Computed values

| compound | space group | system | functional | result |
|---|---|---|---|---|
| SiGe | P-6m2 | +0.8% biaxial strain in the (10-10) plane | LDA | wavenumber of the lowest-lying optical phonon at the Brillouin zone centre (negative if imaginary) 55.39 1/cm |
| PbCdCs2Br6 | Fm-3m, no. 225 | - | PBE | electron effective mass 0.27 mₑ |
| Nb2ZrBa3O9 | P4/mmm, no. 123 | - | PBEsol | density ρ 6.601 g/cc; average nearest-neighbor distance ⟨dNN⟩ 2.218 Å; unit-cell edge length a 4.117 Å; lattice parameter c 12.37 Å; mean Nb-site bond distance (CN = 6) 2.049 Å |
| Zr3N2 | R3m, no. 160 | - | PET-OMat-S (machine-learned potential) | wavenumber of the lowest-lying optical phonon at the Brillouin zone centre (negative if imaginary) 96.10 1/cm |
| ordered In2S1.5Se1.5 | P2/m, no. 10 | - | SevenNet-0+D3(BJ) (machine-learned potential) | GH 11.42 GPa; VRH-averaged elastic modulus E 31.21 GPa; Poisson's ratio (Hill) 0.367 |
| ordered Sc0.5In0.25Ga0.25N | Pmm2, no. 25 | - | PBE | unit-cell edge length a 3.207 Å; b lattice parameter 4.555 Å; lattice parameter c 6.320 Å; density ρ 5.944 g/cc; average nearest-neighbor distance ⟨dNN⟩ 2.213 Å |
| FePI | Pmn21, no. 31 | [010] axis strained uniaxially by +1% | PBEsol | wavenumber of the lowest-lying optical phonon at the Brillouin zone centre (negative if imaginary) 111.6 1/cm |
| Zr2Ni3Si4 | Cmce | - | PBE | formation energy per atom -0.8 eV per atom |
| ordered AlAs0.5Sb0.5 | P-4m2, no. 115 | [100] axis strained uniaxially by -2% | GW (G0W0 from PBEsol) | computed lowest direct band-gap energy E_dir 1.161 eV |
| GaIn2Se2S | - | two-dimensional structure, uniaxial Δa/a0 = +1.5%, with a the shortest lattice vector | HSE06@PBE | valence band maximum below the vacuum level 6.5 eV |
| SiGe7 | Cm | at 2 GPa | GFN1-xTB (tight binding) | V/N 23 Å³/atom |
| ordered TlGaSe0.5Te1.5 | Fmm2, no. 42 | - | PBE | density ρ 6.695 g/cc; average nearest-neighbor distance ⟨dNN⟩ 2.787 Å; unit-cell edge length a 6.824 Å; b lattice parameter 12.06 Å; lattice parameter c 12.17 Å; mean Tl-site bond distance (CN = 10) 3.584 Å |
| MnCs2Ge3O9 | P63/m, no. 176 | - | r²SCAN | largest on-site spin moment 2.900 μB |
| ThNi5 | P6/mmm | -0.75% biaxial strain in the (0001) plane | LDA | magnetic moment 0.1 μB/atom |
| NbTaLiAgO6 | R3, no. 146 | [0001] axis strained uniaxially by +2% | PBE | V/N 12 Å³/atom |
| InMn3C | Pm-3m, no. 221 | spin polarization neglected | PBEsol | DOS near EF (about ±0.4 eV) 1.653 states/eV per atom; E − EFM (FM-initialized reference) 175.6 meV per Mn atom |